tetragonal PbS2 (I4/mcm), (110) surface by r2SCAN -> surface energy 0.31 J/m²
Li2BeSiO4 (I-42m), (110) surface by r2SCAN+rVV10 -> surface energy 1.35 J/m²
monoclinic UO5Se (P21/m), (10-1) surface by r2SCAN+rVV10 (remark: perhaps lowered by a distortion) -> surface energy 0.54 J/m²
CsAlGeO4 (Pna21), (100) surface by r2SCAN -> surface energy 0.57 J/m²
MnFe3N4 (P-43m), (110) surface by r2SCAN -> surface energy 1.62 J/m²
hexagonal Hf3B4N (P63/mmc), (10-10) surface by r2SCAN -> surface energy 3.00 J/m²
monoclinic Pd8CuCs15I16Cl32 (Cm), (10-1) surface by r2SCAN -> surface energy 0.12 J/m²
monoclinic TaCu3O4 (C2/c), (111) surface by r2SCAN+U+rVV10 -> surface energy 0.80 J/m²
tetragonal ordered AcGa0.5Al0.5O3 (P4/mmm), (310) surface by r2SCAN -> surface energy 1.48 J/m²
hexagonal WZrGe4 (P6422), (11-24) surface by r2SCAN -> surface energy 1.34 J/m²
rhombohedral Cd7Te6S (R3m), (11-20) surface by r2SCAN -> surface energy 0.25 J/m²
tetragonal ZnAu3 (I4/mmm), (116) surface by r2SCAN -> surface energy 0.94 J/m²